| Formula | Symmetry | System | Theory | Result |
|---|---|---|---|---|
| ordered InSe0.5S0.5 | P6_3mc | - | r2SCAN+D3(BJ) | lattice constant a 3.949 Å; lattice parameter c 33.16 Å |
| ScTiAg4(110) | P4/mmm | film thickness 9.7 Å | HSE12 | net spin moment 0.30 Bohr magnetons per atom |